{"compound": "ScGe2TaO6", "space_group": "Fm-3m", "method": "MACE-MPA-0 (machine-learned potential)", "wavenumber of the lowest-lying optical phonon at the Brillouin zone centre (negative if imaginary) [cm-1]": -251.4}
{"compound": "cobalt monosilicide (CoSi)", "space_group": "P6_3/mmc, hexagonal", "method": "PBE", "mean atomic volume [Å^3/atom]": 12.4}